Sb2AsTe2 in C2/m by rev-vdW-DF2 → average volume per atom 29.9 Å³/atom
Hf4S4Se6Zr in Cm, #8 by rVV10 → reciprocal of the direction-averaged inverse hole effective mass 0.354 m_e, shear modulus (VRH average) 23.38 GPa, aggregate Young's modulus Y (VRH) 57.82 GPa, ν_VRH 0.237
CaClFeO2 in C2/m, #12, neutral point defect Ca_Fe, calculated in a cell of 30 atoms by HSE06 (remark: not the ground state; doubtful) → calculated largest eigenvalue gap in the neighborhood of the Fermi level 1.446 eV
Mo4S5Se2Te in Pm by LDA → reciprocal of the direction-averaged inverse hole effective mass 0.943 m_e